Simulation summary

DFT-PBE predicts that H3C–Si–O–Si–F dimers has a ΔE(strain + steric) of 0.08 eV per dimer and an ionization energy (IE) of 4.88 eV.

DFT-PBE gives the H3CO–Si(O)(O)–Si–NH2 surface dimer under +0.5% strain a ΔE(strain + steric) of 0.70 eV per dimer and an ionization energy (IE) of 3.80 eV.

DFT-PBE gives a surface of HS–Si–Si–CH3 dimers strained by +1.5% a ΔE(strain + steric) of -0.01 eV per dimer and an ionization energy (IE) of 4.39 eV.

DFT-PBE gives the H–Si(NH)–CH2–Si–OCH3 dimer system subjected to +1.5% applied strain a ΔE(strain + steric) of 1.37 eV per dimer and an ionization energy (IE) of 3.50 eV.

DFT-PBE predicts that a −1% strained surface of F–Si–NH–Si–OH dimers has a ΔE(strain + steric) of -0.22 eV per dimer and an ionization energy (IE) of 5.03 eV.

DFT-PBE predicts that the F–Si(CH2)–O–Si–H dimer under a strain of +1.5% has a ΔE(strain + steric) of 0.96 eV per dimer and an ionization energy (IE) of 5.41 eV.

DFT-PBE predicts that the H3CO-Si(NH)-NH-Si-OCH3 dimer configuration at an applied strain of −1% has a ΔE(strain + steric) of 1.08 eV per dimer and an ionization energy (IE) of 3.11 eV.

DFT-PBE predicts that H3CO–Si–Si(NH)–F dimers has a ΔE(strain + steric) of 1.02 eV per dimer.

DFT-PBE predicts that the Cl–Si–(μ-O)–Si(O)–H dimer configuration with +1.2% applied strain has a ΔE(strain + steric) of 0.71 eV per dimer.

DFT-PBE gives the dimer with oxygen bridging H3C–Si(O) and Si(NH)–OH a ΔE(strain + steric) of 1.27 eV per dimer and an ionization energy (IE) of 4.91 eV.

DFT-PBE predicts that H–Si(O)–O–Si–H dimers at +1% strain has a ΔE(strain + steric) of 0.78 eV per dimer and an ionization energy (IE) of 4.95 eV.

DFT-PBE gives the +0.5% strained Cl-Si(O)-S-Si-OH dimer a ΔE(strain + steric) of 1.04 eV per dimer and an ionization energy (IE) of 5.84 eV.

DFT-PBE gives the Cl–Si–(μ-O)–Si(NH)(NH)–Br dimer configuration with +2% applied strain a ΔE(strain + steric) of 1.73 eV per dimer and an ionization energy (IE) of 5.21 eV.

DFT-PBE predicts that the H3CO–Si–O–Si(O)–Br dimer under +1% strain has a ΔE(strain + steric) of 0.56 eV per dimer and an ionization energy (IE) of 4.68 eV.

DFT-PBE gives the HO-Si-S-Si(O)(O)-NH2 dimer structure at a strain of +0.5% a ΔE(strain + steric) of 0.59 eV per dimer and an ionization energy (IE) of 3.56 eV.

DFT-PBE gives the H2N–Si–O–Si(NH)–Cl dimer under +0.5% strain a ΔE(strain + steric) of 0.75 eV per dimer and an ionization energy (IE) of 4.66 eV.

DFT-PBE predicts that the O-bridged dimer structure HO-Si-O-Si-CN has a ΔE(strain + steric) of 0.06 eV per dimer and an ionization energy (IE) of 6.61 eV.

DFT-PBE gives the +1% strained F-Si(NH)-O-Si-CH3 dimer a ΔE(strain + steric) of 0.72 eV per dimer.

DFT-PBE gives the dimerized surface of H2N–Si–Si–F units strained by +1.5% a ΔE(strain + steric) of 0.14 eV per dimer.

DFT-PBE gives H2N–Si(O)–Si–H dimers a ΔE(strain + steric) of 0.80 eV per dimer and an ionization energy (IE) of 4.04 eV.

DFT-PBE predicts that the HO–Si–CH2–Si(O)–OH surface dimer has a ΔE(strain + steric) of 0.61 eV per dimer and an ionization energy (IE) of 5.24 eV.

DFT-PBE gives the NC–Si–O–Si–H dimer structure strained by +0.5% a ΔE(strain + steric) of 0.30 eV per dimer and an ionization energy (IE) of 6.82 eV.

DFT-PBE gives the NH-bridged silicon dimer terminated by H3C (left) and CCH (right) at a strain of +1.5% a ΔE(strain + steric) of 0.64 eV per dimer and an ionization energy (IE) of 3.38 eV.

DFT-PBE predicts that the H2N–Si(O)–Si–OCH3 surface dimer under +1% strain has a ΔE(strain + steric) of 0.85 eV per dimer and an ionization energy (IE) of 4.03 eV.